DFT results

SiH₃Cl* → SiH₃* + Cl* on I-precovered, Si-terminated Mo₃Si(110) (5.9 I/nm²), 1.35 nm² cell
functional: rev-vdW-DF2
remark: this method missed its lab check on clean surfaces' barriers; an adsorbed state may be short-lived
reverse reaction barrier with respect to separately adsorbed products: 0.26 eV

HCOOH* dissociation to CHOH* + O* on CH₂CHCH₂/Mo(110) with 2.7 CH₂CHCH₂ species/nm², 1.12 nm² cell
functional: r2SCAN+rVV10//rev-vdW-DF2
remark: the same calculation in rev-vdW-DF2 missed its lab check on clean surfaces' barriers; an adsorbed state may be short-lived
reverse reaction barrier with respect to separately adsorbed products: 1.73 eV

CO₂* dissociation to CO* + O* on the Ni/Si termination of NiSi(111), CO-precovered at 8.6 nm⁻², 1.16 nm² cell
functional: RPBE//rev-vdW-DF2
remark: the layer rearranges into a higher form than its reference, and a lower one may exist; the surface itself rearranges
reverse reaction barrier with respect to separately adsorbed products: 0.76 eV

CO₂* dissociation to CO* + O* on the Al/Co termination of CoAl(110), CO-precovered at 6.6 nm⁻², 0.91 nm² cell
functional: RPBE//rev-vdW-DF2
remark: the layer rearranges into a higher form than its reference, and a lower one may exist
reverse reaction barrier with respect to separately adsorbed products: 1.74 eV
change in transition-state energy from the clean surface, with both energies relative to the gas: 0.57 eV

the reaction Al(CH3)3* → Al(CH3)2* + CH3* on Al-terminated RuAl(100) precovered with 13.0 F per nm², 1.07 nm² cell
functional: RPBE//rev-vdW-DF2
remark: the surface itself rearranges; the layer rearranges into a higher form than its reference, and a lower one may exist; an earlier saddle may be higher
reverse reaction barrier with respect to separately adsorbed products: 1.01 eV

SiH₂I₂* → SiH₂I* + I* over Si-terminated tetragonal MoSi₂(112) in the presence of 4.0 N(CH₃)₂ per nm², 1.24 nm² cell
functional: RPBE//rev-vdW-DF2
remark: the barrier may be too high, as the path starts above the reactants' lowest state; the surface itself rearranges; the layer rearranges into a higher form than its reference, and a lower one may exist; DFT didn't follow the whole path
reverse reaction barrier with respect to separately adsorbed products: 2.34 eV
transition-state level on the energy profile, with the gas-phase reactant as zero: 2.92 eV
change in transition-state energy from the clean surface, with both energies relative to the gas: 2.56 eV

Si₃H₈* → SiH₃SiHSiH₃* + H* elementary reaction on Si-terminated IrSi ((011) facet, axes b < a < c) with an Cl precoverage of 8.9 per nm², 1.57 nm² cell
functional: r2SCAN+rVV10//rev-vdW-DF2
remark: the same calculation in rev-vdW-DF2 missed its lab check on clean surfaces' barriers; the layer rearranges into a higher form than its reference, and a lower one may exist
reverse reaction barrier with respect to separately adsorbed products: 1.88 eV

HCOOH* dissociation to CHOH* + O* on PF₃/Rh(111) with 3.0 PF₃ species/nm², 1.01 nm² cell
functional: optB88-vdW//rev-vdW-DF2
remark: the same calculation in rev-vdW-DF2 missed its lab check on clean surfaces' barriers; an adsorbed state may be short-lived; the barrier may be too high, as the path starts above the reactants' lowest state
reverse reaction barrier with respect to separately adsorbed products: 0.74 eV

step Si₃H₈* + Cl* → SiH₃SiH₂SiH₂* + HCl* on Si-terminated NbSi₂(101̄2) at a pre-existing Cl coverage of 9.1 per nm², 1.53 nm² cell
functional: rev-vdW-DF2
remark: this method missed its lab check on clean surfaces' barriers; the surface itself rearranges; the layer rearranges into a lower form than its reference; the layer rearranges into a higher form than its reference, and a lower one may exist; the layer has a lower arrangement that the search missed; the barrier may be too high, as the path starts above the reactants' lowest state; the search may have missed a lower arrangement of the layer; may include a further rebuilding of the surface
reverse reaction barrier with respect to separately adsorbed products: 1.96 eV

the reaction SiH3Cl* → SiH2Cl* + H* on Si-terminated MnP-type RhSi(011) (axes b < a < c) precovered with 4.4 PF3 per nm², 1.58 nm² cell
functional: RPBE//rev-vdW-DF2
reverse reaction barrier with respect to separately adsorbed products: 0.29 eV

Ni(CH₂CHCH₂)₂* → Ni(CH₂CHCH₂)* + CH₂CHCH₂* on Ni-precovered, Si-terminated NiSi₂(111) (15.6 Ni/nm²), 1.15 nm² cell
functional: optB88-vdW//rev-vdW-DF2
remark: the same calculation in rev-vdW-DF2 missed its lab check on clean surfaces' barriers; an earlier saddle may be higher; the top lies below the separated reactants or products
reverse reaction barrier with respect to separately adsorbed products: 0.12 eV
transition-state level on the energy profile, with the gas-phase reactant as zero: -2.37 eV

reaction SiH4* + Cl* → SiH3* + HCl* on Si-terminated PtSi(011) (axes b < a < c) precovered with 6.3 Cl per nm², 1.58 nm² cell
functional: r2SCAN+rVV10//rev-vdW-DF2
remark: the same calculation in rev-vdW-DF2 missed its lab check on clean surfaces' barriers; the surface itself rearranges; only an estimate, as no saddle converged
reverse reaction barrier with respect to separately adsorbed products: 0.88 eV

Langmuir–Hinshelwood step N₂H₄* + F* → NH₂NH* + HF* on the (211) surface of Ir precovered with 12.8 F per nm², 1.09 nm² cell
functional: RPBE//rev-vdW-DF2
remark: the layer rearranges into a higher form than its reference, and a lower one may exist; an adsorbed state may be short-lived
reverse reaction barrier with respect to separately adsorbed products: 0.96 eV

Cl loss from adsorbed SiH₂Cl₂ to give SiH₂Cl* and Cl* on the Co/Si termination of CoSi(100) after preadsorption of 4.3 PF₃/nm², 1.17 nm² cell
functional: RPBE//rev-vdW-DF2
remark: the barrier may be too low, as DFT didn't follow the whole path
reverse reaction barrier with respect to separately adsorbed products: 1.29 eV
transition-state level on the energy profile, with the gas-phase reactant as zero: 1.61 eV
change in transition-state energy from the clean surface, with both energies relative to the gas: 1.95 eV

reaction Si2Cl6* → 2 SiCl3* on Ni-terminated δ-Ni2Si(100) (axes b < a < c) precovered with 13.4 Si per nm², 1.05 nm² cell
functional: optB88-vdW//rev-vdW-DF2
remark: the same calculation in rev-vdW-DF2 missed its lab check on clean surfaces' barriers; the surface itself rearranges; a lower path, on which other bonds change too, may exist; only an estimate, as no saddle converged
reverse reaction barrier with respect to separately adsorbed products: 2.33 eV

reaction TaCl* → Ta* + Cl* on Al-terminated Al₃Ta(110) precovered with 17.2 Al per nm², 1.4 nm² cell
functional: r2SCAN+rVV10//rev-vdW-DF2
remark: the same calculation in rev-vdW-DF2 missed its lab check on clean surfaces' barriers; the surface itself rearranges; an adsorbed state may be short-lived; a lower path, on which other bonds change too, may exist; the top lies below the separated reactants or products
reverse reaction barrier with respect to separately adsorbed products: -0.05 eV

CH₃OH* → CH₂OH* + H* on Ru(0001) with 3.1 Me-amd per nm², 1.59 nm² cell, Me-amd: N,N'-dimethylacetamidinate
functional: RPBE//rev-vdW-DF2
reverse reaction barrier with respect to separately adsorbed products: 0.90 eV
transition-state level on the energy profile, with the gas-phase reactant as zero: 1.95 eV

reaction WBr* → W* + Br* on Si-terminated tetragonal WSi₂(112) precovered with 14.5 Si per nm², 1.24 nm² cell
functional: rev-vdW-DF2
remark: this method missed its lab check on clean surfaces' barriers; an adsorbed state may be short-lived; the barrier may be too high, as the path starts above the reactants' lowest state; the search may have missed a lower arrangement of the layer
reverse reaction barrier with respect to separately adsorbed products: 0.82 eV